Task: estimate the r²SCAN result for Ge2NiY6 (No. 189).
Answer: formation energy from the elements -0.57 eV per atom

Q: What does r²SCAN give for InO8P2Y (No. 119)?
A: The formation energy from the elements is -2.75 eV per atom.

Q: What does r2SCAN+rVV10 give for GeLa2NSr (No. 123)?
A: The formation energy from the elements is -1.00 eV per atom.

Q: What does r2SCAN+rVV10 give for C6H4N3NaO3S (No. 14)?
A: The formation energy from the elements is -0.34 eV per atom.